First-principles data

r2SCAN meta-GGA gives CuEuNdS3 (space group Pnma) a total magnetization excluding the 4f moments of neodymium of 0.00 μB per formula unit.